Computed values

PBEsol run on Al4CdSb4S (R3m, #160) (remark: without LO-TO splitting) finished: highest-frequency Γ mode without LO–TO splitting = 429 cm⁻¹